Computed values

β-silicon nitride in P63/m, hexagonal, point defect Pd_Si, spin magnetic moments of 2 and 1 μB in charge states -2 and -3, respectively
functional: DD-r2SCAN
charge-state transition level (3−/2−) referenced to the VBM: 4.78 eV
charge-state transition level (3−/2−) under the CBM: 2.17 eV

non-crystalline HfO2 carrying 6.7 OH per nm² of surface, O atom (bonded to Mo; accepting an H bond from O) of intact adsorbed MoO2Cl2, surface concentration Γ = 0.84 nm⁻²
functional: r2SCAN ΔSCF on r2SCAN+rVV10 geometries
remark: its lab check passed, but had no case like this; one small patch, and a learned potential made the glass; less sure, as electrons probably drifted into a level that the hole pulls down
O 1s binding energy (referenced to the vacuum level of the adsorbate-free surface, calibrated to one measured line): 535.66 eV
O 1s CLS relative to the substrate component: 1.31 eV
relaxation contribution to the O 1s chemical shift with respect to the substrate peak: -0.37 eV

zirconium digermanide in Cmcm, orthorhombic, c < a < b setting
functional: r2SCAN + Boltzmann transport with electron-phonon scattering
remark: this method missed its lab check
phonon-limited electrical resistivity along a at 295 K: 20.2 μΩ cm
electrical resistivity due to phonon scattering at 295 K, current along b: 73.6 μΩ cm
phonon-limited electrical resistivity along c at 295 K: 19.6 μΩ cm
phonon-limited ρ (295 K, from direction-averaged σ): 26.3 μΩ cm
EMFP at 295 K (ρλ product / phonon-limited resistivity): 9.13 nm

adsorbed CH3NC(CH3)NCH2 on Ni(111)
functional: r2SCAN+rVV10//rev-vdW-DF2
remark: the same calculation in rev-vdW-DF2 missed its lab check
adsorption energy E_ads (negative = bound): -3.00 eV
E_f [CH4(g)/NH3(g)/H2(g) reference]: 3.91 eV

elementary step *MoO2Cl2 + *BH2 → *MoO2Cl + *BH2Cl on the Mo(111) surface
functional: RPBE//rev-vdW-DF2
remark: this method puts whole depositions too far uphill
surface reaction energy ΔE, each adsorbate in its own cell: 0.31 eV

isolated Ru adatom on Ru(0001) with 0.25 ML of Pt substituted into the surface layer
functional: r2SCAN+rVV10
remark: the added element's arrangement is assumed
adatom–Ru bond length (shortest) at the lowest-barrier diffusion transition state: 2.35 Å
elevation above the unadsorbed surface's outermost atom at the activated state of the easiest hop: 1.90 Å
Bader charge at the saddle point for the most favorable hop: 0.21 e
abs(m_s) of the adatom from Hirshfeld partitioning, saddle point of the lowest-barrier hop: 2.44 Bohr magnetons

wurtzite AlN in P63mc, Bi on Al's site
functional: HSE06
remark: spin-orbit coupling matters here, and is left out; a charge may not be stable; the host's gap may be too narrow
charge-state transition level (−/0) referenced to the VBM: 4.80 eV
charge-state transition level (−/0) under the CBM: 0.80 eV
charge-state transition level (2−/−) referenced to the VBM: 4.93 eV
charge-state transition level (2−/−) under the CBM: 0.67 eV

Ti(CH2)(CH3)* → Ti(CH3)* + CH2* on Al-terminated Al3Ti(110)
functional: rev-vdW-DF2
remark: the saddle has no imaginary mode on a rigid slab
Ti-C bond length in the transition state (breaking bond): 3.40 Å
total net Bader charge of the adsorbed species in the TS geometry: -0.85 e
change in forward activation energy on including zero-point energy: -0.04 eV

gas-phase reaction SiF3(NMe2) → SiF2(NMe2) + F
functional: PBE0-D3(BJ)
bond dissociation enthalpy at 298 K: 650.2 kJ/mol
reaction entropy at 298 K and 1 bar: 145 J/(mol K)

wet-etch reaction in which liquid water breaks the Ge-Ge bond of germanium modeled as a Ge(GeH3)2(OH)-GeH3 cluster, 3 additional explicit water molecules, pure water, direct pathway without an adduct
functional: r2SCAN-D4/SMD//B3LYP-D4
remark: this method missed its lab check; in ωB97M-V/SMD it lies below a neighboring minimum, so is no barrier from that side
Gibbs energy ΔG of transition state 2 (transfer of hydrogen) relative to the infinitely separated reactants at 25 °C: 109.8 kJ/mol

amorphous 3:2:1 indium-gallium-zinc oxide, In atom (neighbours O at 2.02, 2.16, 2.19, 2.21 and 2.25 Å; nearest metal Ga at 2.96 Å; 2.54 Å from the defect) at an O vacancy (charge +2; the missing O was bonded to 3 In and 1 Ga; nearest metals In at 2.1 Å, In at 2.5 Å, In at 2.5 Å, Ga at 2.8 Å and Ga at 3.7 Å)
functional: HSE06 on r2SCAN geometries
remark: such values missed their lab check, which had only other elements; a learned potential made the glass
C_Q(¹¹⁵In): -352 MHz
electric-field-gradient (EFG) asymmetry η: 0.30

beryllium-doped wurtzite ZnO (8.33% of cation sites), (0001) film, -1% epitaxial strain, one Zn44Be4O48 SQS supercell
functional: LDA
remark: not checked against measurements
ε_⊥^S (static, E ⊥ c): 8.89
κ_33 (static, fixed strain): 9.61

Si substituting for Al at the Σ5 (310)[001] symmetric tilt grain boundary in θ-CuAl2, substitutional at an Al site 2.3 Å from the GB plane, one solute per 0.91 nm²
functional: r2SCAN
remark: not checked against measurements
energy change on moving the solute from a substitutional site in bulk CuAl2 to the segregation site: 0.02 eV

otherwise H-covered Si(001)-2×1, with one As atom just under the site, reaction SiH2Cl2(g) → SiH2Cl* + Cl* (dissociative adsorption) at the two atoms of one dimer (bare Si and bare Si), 2.36 nm² cell
functional: r2SCAN+rVV10
remark: not checked against measurements
pre-reaction adsorption energy, negative when bound: -0.37 eV
reaction energy relative to the separated reactants: -1.52 eV

clean C54 TiSi2(001) surface, N atom (bonded to 2 N, and to Si of the surface) of intact adsorbed benzotriazole, surface concentration Γ = 0.64 nm⁻²
functional: r2SCAN ΔSCF on r2SCAN+rVV10 geometries
remark: its lab check passed, but had no case like this; the thin slab distorts; the surface is metastable, as it has a lower form
BE(N 1s) relative to the Fermi edge with single-line experimental calibration: 399.56 eV

[SnCl3(OH)3]2- + Cl- + H+ = [SnCl4(OH)2]2- + H2O (aqueous)
functional: ωB97M-V/C-PCM//B3LYP-D4 with no outer waters and a literature proton hydration energy
remark: not checked against measurements, and ωB97M-V/SMD's mean absolute error on binding constants is 8.1 log units
decadic logarithm of K_eq at 25 °C: 6.5